Computed values

Task: estimate the DFT-r2SCAN result for cubic AlMnV₆ (Pm3̄, no. 200).
Answer: imaginary part of the interband dielectric function at 0.5 eV 107, imaginary part of the interband dielectric function at 0.75 eV 91, imaginary part of the interband dielectric function at 1 eV 68, imaginary part of the interband dielectric function at 1.25 eV 57, imaginary part of the interband dielectric function at 1.5 eV 47 and imaginary part of the interband dielectric function at 2 eV 28

Task: estimate the DFT-r2SCAN result for tetragonal ZnPdMg₂Ba (P4/mmm, no. 123).
Answer: imaginary part of the interband dielectric function at 3 eV 10 and imaginary part of the interband dielectric function at 5 eV 3.5

Q: What does DFT-r2SCAN give for Y2B4C (Immm)?
A: The imaginary part of the interband dielectric function at 3 eV is 8.3 and the imaginary part of the interband dielectric function at 5 eV is 6.2.

Q: What does DFT-r2SCAN give for tetragonal Cd₂AuPtLa (I4mm, no. 107)?
A: The imaginary part of the interband dielectric function at 3 eV is 11 and the imaginary part of the interband dielectric function at 5 eV is 6.5.

Q: What does DFT-r2SCAN give for Mn3SnC (Pm-3m)?
A: The imaginary part of the interband dielectric function at 0.5 eV is 41, the imaginary part of the interband dielectric function at 0.75 eV is 39, the imaginary part of the interband dielectric function at 1 eV is 41, the imaginary part of the interband dielectric function at 1.25 eV is 35, the imaginary part of the interband dielectric function at 1.5 eV is 24 and the imaginary part of the interband dielectric function at 2 eV is 18.

Task: estimate the DFT-r2SCAN result for SrIr6SiAs3 (P-6m2).
Answer: imaginary part of the interband dielectric function at 0.5 eV 60, imaginary part of the interband dielectric function at 0.75 eV 35, imaginary part of the interband dielectric function at 1 eV 24, imaginary part of the interband dielectric function at 1.25 eV 14, imaginary part of the interband dielectric function at 1.5 eV 14 and imaginary part of the interband dielectric function at 2 eV 18

Task: estimate the DFT-r2SCAN result for hexagonal OsHfAs (P6̄2m, no. 189).
Answer: imaginary part of the interband dielectric function at 0.5 eV 44, imaginary part of the interband dielectric function at 0.75 eV 26, imaginary part of the interband dielectric function at 1 eV 29, imaginary part of the interband dielectric function at 1.25 eV 27, imaginary part of the interband dielectric function at 1.5 eV 20 and imaginary part of the interband dielectric function at 2 eV 18

Q: What does DFT-r2SCAN give for Mg2RhCu2 (R-3m)?
A: The imaginary part of the interband dielectric function at 0.5 eV is 29, the imaginary part of the interband dielectric function at 0.75 eV is 31, the imaginary part of the interband dielectric function at 1 eV is 32, the imaginary part of the interband dielectric function at 1.25 eV is 28, the imaginary part of the interband dielectric function at 1.5 eV is 26 and the imaginary part of the interband dielectric function at 2 eV is 14.